First-principles data

HfI₄ [P1̄, no. 2], neutral interstitial H atom (Hᵢ), 30-atom simulation cell, Hf-rich chemical potentials; HSE06+D3(BJ) (remark: doubtful: it includes the strain energy of another functional's geometry); energy of formation: 1.89 eV
CaZnSn [F4̄3m, no. 216]; sX-LDA; calculated energy band gap: 0.00 eV
CaAu₄Al₈Si [P4mm, no. 99], Ag replacing Au (Ag_Au) (site 4 of 4), 1 out of 8; r2SCAN+SOC (remark: doubtful: it includes the strain energy of another functional's geometry); ΔE_sub: 1.31 eV
Mg₂Cd₂Zn₄Te₅Se₃ [Pm, no. 6]; r2SCAN0 (remark: doubtful: it includes the strain energy of another functional's geometry); energy of mixing ΔE_mix (reference states: MgCdZn₂Te₄ and MgCdZn₂Se₄, both in space group R3m): 12.89 meV per atom
Ta₅GaB₂ [Fmmm, no. 69], N replacing B (N_B), 1 out of 8; rMS-RPBEl (remark: doubtful: it includes the strain energy of another functional's geometry); ΔE_sub: 1.05 eV
α-WO₃ [P4/ncc, no. 130], Pt replacing W (Pt_W), 1 out of 8; r2SCAN meta-GGA (remark: doubtful: the cells may differ in a second way, such as a distortion that only some of them made, so their differences needn't come from the stated change); calculated largest energy gap near the Fermi level: 0.361 eV; calculated HOMO-LUMO gap: 0.000 eV; vs observed: WO3 (P21/c): band gap = 2.7 eV (n-type)
GaBAs₂ [P3m1, no. 156], Si replacing As (Si_As) (site 3 of 6), 1 out of 24; HSE06 hybrid DFT; calculated HOMO-LUMO gap: 0.000 eV
NaTiS₂, (112̄0)-oriented slab, approximately 10 Å thick, with Li on the outermost Na sites; r2SCAN meta-GGA; calculated energy band gap: 0.00 eV
TiPdNiAl [F-43m], (110) surface, 12.8 Å film; vdW-DF3-opt1 (remark: doubtful: it includes the strain energy of another functional's geometry); γ_surf: 1.85 J m⁻²
Sc₄S₅Se (010) surface [C2/m, no. 12], 5.5 Å thick film; DFT (PBEsol); valence band maximum below the vacuum level: 5.15 eV
InGa₃BP₅ [R3m, no. 160], Al replacing In (Al_In), 1 out of 7; HSE06 hybrid DFT; calculated largest energy gap near the Fermi level: 1.054 eV; calculated HOMO-LUMO gap: 1.054 eV
Ca₂RhN₂ [I4/mmm, no. 139], neutral Ca vacancy (V_Ca), 25-atom host supercell, chemical potentials taken from the elemental phases; r2SCAN+SOC; energy of formation: 4.65 eV
BaSrCa₂Pt [P4/mmm, no. 123]; r2SCAN+rVV10; electronic density of states near the Fermi level (within about 0.4 eV): 0.761 states/eV per atom
CrRh3 [Pm-3m], V substituting for Cr, 1 in 8; DFT (PBEsol); electronic density of states near the Fermi level (within about 0.4 eV): 0.986 states/eV per atom; DOS spin polarization near EF: 32.07 %; M_tot per cell: 8.555 μ_B; max. atomic spin moment ms: 1.784 μ_B
Na₃Ca₃AlSb₄ [P6₃mc, no. 186], neutral interstitial H atom (Hᵢ), simulation box of 44 atoms; DD-RSH-CAM (remark: doubtful); M_tot per cell: 1 μ_B
FeCoNi3 [Cmcm], (010) surface, 17.3 Å film; r2SCAN meta-GGA; total magnetic moment per atom: 1.39 μB/atom
ZrNH [F4̄3m, no. 216]; HISS; calculated minimum vertical band gap: 3.515 eV
Be3N2 [P63/mmc], (10-10) surface, 9.8 Å film; DFT-LDA; valence band maximum below the vacuum level: 4.96 eV
VIr₈Ni₂ [C2/m, no. 12]; HSE06 hybrid DFT; electronic density of states near the Fermi level (within about 0.4 eV): 0.692 states/eV per atom
Mn₃Sn₂, (101̄1)-oriented slab, approximately 9 Å thick, with Si on the outermost Sn sites; HSE06 hybrid DFT (remark: doubtful: the result may owe much to the strain of another method's geometry); total magnetic moment per atom: 2.11 μB/atom
Cu2ZnSnS4 [I-4], Mo substituting for Sn, 1 in 5; r2SCAN meta-GGA; M_tot per cell: 2 μ_B
LaTi₂Ga₄ (101) surface [I4/mmm, no. 139], 12.7 Å thick film; DFT-LDA; E_vac − EF: 4.53 eV
AlSCl [P3m1, no. 156], two-dimensional structure, 2 monolayers; r2SCAN meta-GGA (remark: doubtful); E_vac − E_CBM: 5.57 eV
TiPd₂ [I4/mmm, no. 139], Sb replacing Pd (Sb_Pd), 1 out of 18; DFT (PBEsol); electronic density of states near the Fermi level (within about 0.4 eV): 0.560 states/eV per atom
Co₃Si [P6₃/mmc, no. 194], Mo replacing Si (Mo_Si), 1 out of 6; DFT (PBEsol); electronic density of states near the Fermi level (within about 0.4 eV): 1.299 states/eV per atom
YRuZn₄ [F4̄3m, no. 216]; SOGGA11; electronic density of states near the Fermi level (within about 0.4 eV): 0.631 states/eV per atom
VIn₁₅Se₁₆ [P3m1, no. 156]; HSE06+D3(BJ); calculated largest energy gap near the Fermi level: 1.232 eV; calculated HOMO-LUMO gap: 1.232 eV; max. atomic spin moment ms: 2.030 μ_B
MgLa₂Al [P4/mmm, no. 123]; MGGAC; electronic density of states near the Fermi level (within about 0.4 eV): 0.661 states/eV per atom
Sc₃CuAg₂Se₆ [P3̄1m, no. 162]; MACE-MPA-0 (machine-learned potential); modulus of rigidity (Hill average): 14.85 GPa; Hill-averaged Young's modulus: 41.49 GPa; ω_max(Γ) of the simulation cell: 234.4 1/cm; polycrystalline Poisson's ratio ν (Hill average): 0.397; polycrystalline P-wave velocity: 3.883 km s⁻¹; isotropic aggregate VS: 1.603 km s⁻¹
VCo₂Ga₃ [P4/mmm, no. 123], neutral antisite vanadium on the Co sublattice, simulation box of 24 atoms; r2SCAN meta-GGA (remark: doubtful); avg. 1NN radial relaxation around the defect (+ outward, − inward): 0.061 Å; maximum atomic displacement in the host lattice: 0.070 Å
K₂PtSb₂ (100) surface [Cmcm, no. 63], 6.9 Å thick film; mBEEF; valence band maximum below the vacuum level: 2.75 eV
In₂Al₅GaTeSe₃S₄ [Cm, no. 8]; r2SCAN+D3(BJ); volume: 25.0 A^3/atom